crystal	symmetry	method	enthalpy of formation [eV atom⁻¹]
Lu4Ag4O9	Cm	r²SCAN	-2.29
Mn2AlOsO6	P21/c	r²SCAN+U	-2.08
PbPtCl6 (lead hexachloroplatinate)	R-3	r²SCAN+rVV10	-0.94
ludwigite-type Ni2AlO2(BO3)	-	r²SCAN+U	-2.27